DFT results

C1 Ge2 Sn3 (11-20) surface (P3m1, no. 156), 6.1 Å thick film; DFT-PBEsol; γ<sub>surf</sub>: 0.41 J/m²
ordered Sn<sub>0.5</sub>Si<sub>0.5</sub>O<sub>2</sub> (010) surface (Cmmm, no. 65), 6.4 Å thick film; MACE-MPA-0 (machine-learned potential); γ<sub>surf</sub>: 0.94 J/m²
Fe (111) surface (Fm-3m, no. 225), 7.9 Å thick film; EAM (force field); γ<sub>surf</sub>: 2.16 J/m²; vs measured: Fe (phase not stated): mean surface energy = 2.08 J/m² (at the melting point)
zinc-blende HgSe (F-43m), (110) surface, 19.9 Å film; DFT-PBEsol (remark: doubtful: it includes the strain energy of another functional's geometry); γ<sub>surf</sub>: 0.20 J/m²